Computed values

At the LDA level, Cs3Au2I [Immm] shows a calculated band gap of 2.7 eV.
At the PBEsol level, the Zn-Sm-Y compound ZnSm2Y [P4mm] shows an average volume per atom of 28 Å3/atom.
At the MACE-MPA-0 (machine-learned potential) level, BaTiP2O8 [P-3m1] shows a lowest optical-branch frequency at the BZ center (negative for an imaginary mode) of -79.08 cm^-1.
At the sX-LDA level, the Zr-Au-Ga compound ZrAuGa [F-43m] shows a calculated smallest valence-to-conduction band gap at the same k-point of 0.406 eV.
According to PBEsol, BaSrFe2Rh2P4 [C222] has a density of states within about 0.4 eV of the Fermi energy of 0.455 states/eV per atom, a Voigt–Reuss–Hill shear modulus of 57.31 GPa, a VRH Young's modulus of 144.1 GPa, a maximum phonon frequency at Γ (simulation cell) of 430.1 cm^-1, an enthalpy of mixing ΔH_mix from the I-4m2 end members BaFeRhP2 and SrFeRhP2 of 6.769 meV per atom and a polycrystalline Poisson's ratio ν (Hill average) of 0.257.
At the r2SCAN level, Ba2O8I3Br [C2] shows an average nearest-neighbor distance around Br (CN = 2) of 1.728 Å and an average nearest-neighbor distance around I (CN = 2) of 1.869 Å.
According to r2SCAN, the Au-Ag-In compound Au4AgIn [C2/m] (uniaxial [001] strain of -1.6%) has an average volume per atom of 18 Å3/atom.
At the HSE06 level, the In-Ga-Bi compound InGa2Bi3 [I-4m2] shows a density of states within about 0.2 eV of the Fermi energy of 0.038 states/eV per atom.
At the r2SCAN level, the Ti-Ir-Cu-Ga compound TiIrCuGa [F-43m] shows a ΔEf of -0.6 eV atom⁻¹.
According to PET-OMAD-S (machine-learned potential), the Rh-Cu-Al compound RhCuAl4 [P3m1] has a ΔEf of -0.1 eV atom⁻¹.
According to HSE06, the Mn-Fe-In compound MnFeIn2 [Fm-3m] has a calculated band gap of 0.0 eV.
According to r2SCAN, ZrTaC2 (zirconium tantalum carbide) [P-3m1] has a phonon-limited basal-plane resistivity at 300 K of 37.73 uOhm cm, a c-axis electron-phonon resistivity at 300 K of 35.69 uOhm cm, an e-ph coupling constant of 0.806 and a mean free path of electrons at 300 K of 5.171 nm.